Computed values

Compound	Space group	Case	Method	Remark	Result
Al$_2$ZnPtCa	I4mm, tetragonal	neutral platinum-site vacancy, 25 atoms per supercell	r²SCAN	-	average outward breathing displacement of the defect's nearest neighbours -0.024 Å; maximum displacement of a host atom from its unrelaxed position 0.165 Å
MoNb$_2$Ti$_4$	-	(001) thin film, thickness ≈ 12 Å, indexed as {11-20} in the underlying hexagonal cell, Ta substituted for the outermost Nb	r²SCAN	-	DOS within ~0.2 eV of E$_F$ 1.323 states/eV per atom
GaSn$_6$Ge$_8$C$_3$	P1, triclinic	far configuration	r²SCAN	-	DOS within ~0.4 eV of E$_F$ 0.108 states/eV per atom
HfZrTiN3	P2/m	neutral Zr-on-Ti antisite (site 2 of 2), 24-atom cell	DFT-LDA	-	DOS within ~0.4 eV of E$_F$ 0.335 states/eV per atom
Ni$_3$Pt$_2$Co$_2$	C2/m, monoclinic	-	HSE	doubtful: it includes the strain energy of another functional's geometry	formation enthalpy -0.25 eV per atom
AlYCO (11-20) surface	P6$_3$mc, hexagonal	6.9-Å-thick slab	GW (G₀W₀@r²SCAN)	-	calculated min. direct gap 2.839 eV
ordered Ga$_{0.25}$Al$_{0.75}$Sb	I-42m, tetragonal	tin incorporated on the antimony sublattice, 1-in-20 replacement	DFT-LDA	doubtful: it includes the strain energy of another functional's geometry	substitutional energy 0.98 eV
Zn$_3$AgBa$_2$Sb$_4$	P-4m2, tetragonal	-	GGA-PBEsol	-	single-crystal elastic constant C44 31.69 GPa; Poisson's ratio (Voigt–Reuss–Hill average) 0.310
ordered AgSn$_{1.5}$Ge$_{0.5}$Te$_3$	P-1, triclinic	neutral interstitial oxygen, 36-atom supercell, elemental reference states	HSE	doubtful: it includes the strain energy of another functional's geometry	formation energy E$_f$ -0.49 eV
AgFr$_2$SbCl$_6$	Fm-3m, cubic	neutral chlorine-site vacancy, 30 atoms per supercell	r²SCAN	-	net magnetic moment of the simulation cell (spin only) 1 μ_B; max. atomic spin moment m$_s$ 0.378 μ_B
tungsten dinitride	Fd-3m, cubic	vanadium incorporated on the tungsten sublattice, doped with 12.5% vanadium	r²SCAN	doubtful	net magnetic moment of the simulation cell (spin only) 0.185 μ_B; max. atomic spin moment m$_s$ 0.027 μ_B
LaYP2	R-3m	Se substituting for P, 25% Se	rSCAN	-	DOS within ~0.4 eV of E$_F$ 0.245 states/eV per atom
PbTiSr$_2$O$_6$	P2$_1$/c, monoclinic	neutral oxygen-site vacancy (site 3 of 3), 40 atoms per supercell	HSE	-	calculated largest energy gap near the Fermi level 2.544 eV; calculated HOMO-LUMO energy gap ΔE$_{HL}$ 2.544 eV
ZnAuTi$_4$	P4/mmm, tetragonal	tungsten incorporated on the titanium sublattice (next to 8 Ti and 4 Zn), 1-in-16 replacement	rVV10	-	DOS within ~0.4 eV of E$_F$ 0.884 states/eV per atom
FeSrO$_6$I (11-20) surface	P312, trigonal	10.4-Å-thick slab	GGA-PBEsol	not the ground state; doubtful: two programs disagree under PBEsol	magnetic moment per atom 0.44 μ_B/atom
ZrCoSi	P4/nmm	-	GGA-PBEsol	-	DOS within ~0.2 eV of E$_F$ 0.841 states/eV per atom; G$_H$ 101.9 GPa; Hill-averaged Young's modulus 256.2 GPa; single-crystal elastic constant C11 276.5 GPa; single-crystal elastic constant C12 147.9 GPa; single-crystal elastic constant C13 111.6 GPa